First-principles data

ordered In₀.₄Ga₀.₆N (R3m, #160), uniaxially strained by +1% along [112̄0] by DFT-PBEsol => strain energy E_s 0.831 meV atom⁻¹, uniaxial stress (tension positive) 1.977 GPa
KNp₂Te₆ (Immm, #71), ε_biax = +3% in the (001) plane, all other strains zero by MACE-MPA-0 (machine-learned potential) => strain energy E_s 13.29 meV atom⁻¹, avg. in-plane stress (+ = tension) 1.838 GPa
Sc₂PdSb₃ (P4̄m2, #115), (001) plane strained biaxially by +0.75% by SevenNet-l3i5 (machine-learned potential) (remark: doubtful: it relaxed to a cell whose proportions differ from the given one's by over 8%) => strain energy E_s 1.123 meV atom⁻¹, avg. in-plane stress (+ = tension) 1.060 GPa
cubic perovskite TlNiF₃, (110) plane strained biaxially by -2% by DFT-PBEsol => strain energy E_s 5.008 meV atom⁻¹, avg. in-plane stress (+ = tension) -3.097 GPa
SnSi₄Ge₄C (Cm, #8), ε_biax = +2.25% in the (100) plane, all other strains zero by PET-OMat-S (machine-learned potential) => strain energy E_s 10.96 meV atom⁻¹, avg. in-plane stress (+ = tension) 3.643 GPa
Ba₃Y₄O₉ (R3, #146), (0001) plane strained biaxially by +2.4% by PET-MAD-S 1.6 (machine-learned potential) (remark: doubtful) => strain energy E_s 13.90 meV atom⁻¹, avg. in-plane stress (+ = tension) 5.238 GPa
Hg₃Zn₄Te₇ (R3m, #160), (0001) plane strained biaxially by -4.5% by DFT-PBEsol => strain energy E_s 35.00 meV atom⁻¹, avg. in-plane stress (+ = tension) -4.157 GPa
GdSn₃ (P4/mmm, #123), uniaxially strained by -1% along [110] by CHGNet 0.3.0 (machine-learned potential) => strain energy E_s -0.247 meV atom⁻¹, uniaxial stress (tension positive) 0.070 GPa
ZnSnSb2 (I-42d), -1.5% uniaxial strain along [100] by DFT-PBEsol => strain energy E_s 0.912 meV atom⁻¹, uniaxial stress (tension positive) -0.618 GPa
trigonal BaSi₂ (P3̄m1, #164), (112̄0) plane strained biaxially by +0.75% by PET-OMat-S (machine-learned potential) => strain energy E_s 0.737 meV atom⁻¹, avg. in-plane stress (+ = tension) 0.623 GPa
MnV₅B₈ (C2, #5), (100) plane strained biaxially by -1% by PET-OMat-S (machine-learned potential) => strain energy E_s 3.724 meV atom⁻¹, avg. in-plane stress (+ = tension) -7.114 GPa
NaLaTi₂O₆ (P4/mmm, #123), uniaxially strained by +1.6% along [110], zero transverse strain by MACE-MPA-0 (machine-learned potential) => strain energy E_s 2.940 meV atom⁻¹, uniaxial stress (tension positive) 4.848 GPa